Calculations on PbLaSn2O6 (space group R32) with GGA-PBE yield a volume of 15 Å³ per atom. Calculations on MgSnZn2O4 (space group Cm) (+4.5% uniaxial strain along [001]) with rev-vdW-DF2 yield a calculated smallest direct gap of 1.585 eV. With revPBE, we obtain for Cs2Se (space group P6_3/mmc) a calculated band gap of 2.2 eV. Calculations on KBiHf2O6 (space group I-42m) with MACE-MPA-0 (machine-learned potential) yield a volume of 14 Å³ per atom.